Computed values

compound & system & functional & remark & adsorption free energy in the harmonic approximation at 200 °C and 10 Pa [eV] & adsorption free energy in the harmonic approximation at 300 °C and 10 Pa [eV] & adsorption free energy in the harmonic approximation at 400 °C and 10 Pa [eV] \\
\hline
AlHI$_{2}$ on the (001) face of Al/Cu-terminated η2-CuAl in the b < c < a setting & - & optB88-vdW//rev-vdW-DF2 & the same calculation in rev-vdW-DF2 missed its lab check on binding energies & -0.99 & -0.71 & -0.44 \\
AlClI$_{2}$ adsorbed on Al-terminated D023-ZrAl$_{3}$(110) & - & rev-vdW-DF2 & this method missed its lab check on binding energies; some starts fell apart, so it may be short-lived & -1.16 & -0.89 & -0.62 \\
SiI$_{3}$OCH$_{3}$ on Si-terminated ZrSi$_{2}$(021) (cell axes c < a < b) & - & optB88-vdW//rev-vdW-DF2 & the same calculation in rev-vdW-DF2 missed its lab check on binding energies & 0.44 & 0.72 & 1.00 \\
Rh(cod)Cp adsorbed on Rh(100) & cod: 1,5-cyclooctadiene & optB88-vdW//rev-vdW-DF2 & the same calculation in rev-vdW-DF2 missed its lab check on binding energies & -0.64 & -0.37 & -0.10 \\
Pt(PF$_{3}$)$_{4}$/Pt(111) adsorption system & - & rev-vdW-DF2 & this method missed its lab check on binding energies & 0.79 & 1.06 & 1.32 \\
HiPr-amd adsorbed on Al/Cu-terminated θ-CuAl2(101) & HiPr-amd: N,N'-diisopropylacetamidine & r2SCAN+rVV10//rev-vdW-DF2 & the same calculation in rev-vdW-DF2 missed its lab check on binding energies & -0.21 & 0.09 & 0.39 \\
SiH$_{2}$F$_{2}$ on the Si/Ti-terminated (0001) surface of Ti$_{5}$Si$_{3}$ & - & rev-vdW-DF2 & this method missed its lab check on binding energies; the program warned about an electronic state & -1.04 & -0.78 & -0.51 \\
Ru(CO)$_{5}$ on the Al/Ru-terminated (110) surface of RuAl & - & r2SCAN+rVV10//rev-vdW-DF2 & the same calculation in rev-vdW-DF2 missed its lab check on binding energies; a pose with a barely broken bond is lower; some starts fell apart, so it may be short-lived; the slab's lower magnetic state isn't used & -3.40 & -3.09 & -2.79 \\
Ni(EtCp)2 adsorbed on Ni/Si-terminated NiSi(010) (axes b < a < c) & - & rev-vdW-DF2 & this method missed its lab check on binding energies & -0.75 & -0.41 & -0.08 \\
SiBr$_{2}$I$_{2}$ on Si-terminated Mo$_{5}$Si$_{3}$(110) & - & RPBE//rev-vdW-DF2 & the same calculation in rev-vdW-DF2 missed its lab check on binding energies & 0.79 & 1.07 & 1.34 \\
Al(C$_{2}$H$_{5}$)$_{2}$Cl on the Al/Ni-terminated (110) surface of NiAl & - & r2SCAN+rVV10//rev-vdW-DF2 & the same calculation in rev-vdW-DF2 missed its lab check on binding energies & -0.15 & 0.12 & 0.38 \\
cyclo[CH2CH2CH2CH2CH2] adsorbed on Co/Si-terminated CoSi2(110) & - & r2SCAN+rVV10//rev-vdW-DF2 & the same calculation in rev-vdW-DF2 missed its lab check on binding energies & 0.55 & 0.78 & 1.02 \\
cyclo[C(CH2CH3)CH2CH2CH2CH] adsorbed on Ir(100) & - & optB88-vdW//rev-vdW-DF2 & the same calculation in rev-vdW-DF2 missed its lab check on binding energies & -0.47 & -0.18 & 0.11 \\
Al(N(CH3)2)2F adsorbed on Al-terminated Ni2Al3(10-11) & - & RPBE//rev-vdW-DF2 & the same calculation in rev-vdW-DF2 missed its lab check on binding energies & -0.34 & -0.01 & 0.30 \\
CH$_{2}$CCH$_{2}$ on the Hf/N-terminated (100) surface of HfN & - & rev-vdW-DF2 & this method missed its lab check on binding energies & -0.71 & -0.45 & -0.19 \\
Ru(C2H5)Cp(CO)2 adsorbed on Ru(10-11) & - & rev-vdW-DF2 & this method missed its lab check on binding energies; some starts fell apart, so it may be short-lived & -2.11 & -1.77 & -1.45 \\